Calculated properties

bare NiAl(110) surface, surface Al atom (bonded to 6 Ni and 2 Al, and to 2 F of the adsorbate; 0.3 Å above the adsorbate-free surface's top heavy atom) beside reacted F2 (split into 2 × F (on Al)), coverage 1.08 per nm²
functional: r²SCAN ΔSCF on r²SCAN+rVV10 geometries
remark: its lab check passed, but had no case like this; its calibration, in a metal, may not carry over; other products may be lower
core-level Al 2p3/2 binding energy (from the Fermi level, calibrated to one measured line): 73.63 eV

amorphous Al₂O₃ with a surface OH density of 7.2 nm⁻², surface Al atom (bonded to 5 O, and to O of the adsorbate; 2.0 Å below the adsorbate-free surface's top heavy atom) beside intact adsorbed RuCpEt(CO)2, coverage 0.90 per nm²
functional: PBEsol ΔSCF on r²SCAN+rVV10 geometries
remark: its lab check passed, but had no case like this; one small patch, and a learned potential made the glass; the surface is metastable, as it has a lower form; its calibration, in a metal, may not carry over
core-level Al 2p3/2 binding energy (from the vacuum level of the adsorbate-free surface, calibrated to one measured line): 79.73 eV

bare RuAl(110) surface, surface Al atom (bonded to 6 Ru and 3 Al, and to C and Co of the adsorbate; 0.1 Å below the adsorbate-free surface's top heavy atom) beside reacted Co(CO)3(NO) (split into C2CoNO3 (on Al and Ru) and CO (on Ru)), coverage 1.00 per nm²
functional: PBEsol ΔSCF on r²SCAN+rVV10 geometries
remark: its lab check passed, but had no case like this; its calibration, in a metal, may not carry over; other products may be lower
core-level Al 2p3/2 binding energy (from the Fermi level, calibrated to one measured line): 72.08 eV

pristine Al(111), surface Al atom (bonded to 6 Al, and to N of the adsorbate; 0.5 Å above the adsorbate-free surface's top heavy atom) beside the adsorbed product of the step Hf(NMe2)4 → Hf(NMe2)3* + NMe2*, coverage 0.91 per nm²
functional: r²SCAN ΔSCF on r²SCAN+rVV10 geometries
remark: its lab check passed, but had no case like this; the product may have lower forms
core-level Al 2p3/2 binding energy (from the Fermi level, calibrated to one measured line): 73.03 eV
core-level Al 2p3/2 binding-energy shift (relative to the substrate's own line): 0.38 eV
initial-state part of the Al 2p3/2 shift (relative to the substrate's own line): 0.35 eV
final-state (screening) part of the Al 2p3/2 shift (relative to the substrate's own line): 0.03 eV

bare AlN(101̄0) surface, surface Al atom (bonded to 3 N, and to Cl of the adsorbate; level with the adsorbate-free surface's top heavy atom; Al-N 1.84 to 1.94 Å, Al-adsorbate Cl 2.24 Å; one of 2 alike) beside intact adsorbed TiCl4, coverage 1.08 per nm²
functional: HSE06 ΔSCF on r²SCAN+rVV10 geometries
remark: its lab check passed, but had no case like this; partly dissociated, with a bond stretched by over 18%; its calibration, in a metal, may not carry over
core-level Al 2p3/2 binding energy (from the vacuum level of the adsorbate-free surface, calibrated to one measured line): 78.69 eV